DFT results

crystal, space group, system, functional, remark, result
ThBi2, P4/nmm, -, DFT-r2SCAN, -, ρ 11.16 g/cm³; E_compound − E_competing phases -49 meV per atom; cohesive energy (E_coh) 4.18 eV per atom; total DOS at the Fermi energy 0.37 per eV per atom
Ba₂IrNbO₆, "Fm3̄m, no. 225", -, r2SCAN+rVV10, -, ΔHf -2.69 eV per atom
AgLiO₄Y₂, "C2, no. 5", -, DFT-r2SCAN, -, optical dielectric constant calculated with r2SCAN 4.27
ErO₂Rb, "R3̄m, no. 166", -, DFT-PBEsol, -, "αK_T (PBEsol, 300 K) 3.49 MPa/K"
LiCdBi, F-43m, -, DFT-r2SCAN, -, magnetization M 0.00 μB/atom
CoCu₂O₄Rh, "R3̄m, no. 166", temperature: 300, "Boltzmann equation in PET-MAD, on a structure that the potential relaxed and DFT didn't", -, "coherence fraction κC/κL at room temperature (MLIP, BTE) 0.0 %; 4ph share of the total scattering rate of heat-carrying phonons at room temperature (phonon BTE with an ML potential) 13 %; phonon mean-free-path at a normalised accumulated thermal conductivity of 0.5 at room temperature (Peierls–Boltzmann equation, ML interatomic potential) 84.2 nm"
K₂Pd₃Te₄, "R3̄m, no. 166", "gap: HSE06, wavelength: 589, thickness: 500", "r2SCAN+rVV10 with independent particles and HSE06's gap, where absorption reaches 1 per μm", "by direct transitions alone, 0.68 eV above the indirect gap", optical absorption edge taken at α = 1 μm⁻¹ 1.48 eV
Br₂FGeK, "P2₁/m, no. 11", -, r2SCAN+rVV10, -, ΔHf -1.62 eV per atom
O₁₂Pb₃SrTi₄, "I4mm, no. 107", "temperature: 300, bands: hse06, carriers: holes, doping: 19", "strained cells' levels (r2SCAN, without spin-orbit coupling)", -, deformation potential E_def of the valence band 2.2 eV
MoTi, "I4/mmm, no. 139", -, BEEF-vdW, -, magnetization M 0.00 μB/atom
niobium oxide dichloride, "C2, no. 5", -, "vdW-DF-cx, at 0 K, by one route", -, spontaneous electric polarisation (Ps) 22.9 μC/cm2
molybdenum dibromide dioxide, "Cc, no. 9", -, r2SCAN+D4, -, V/N 22.7 Å^3/atom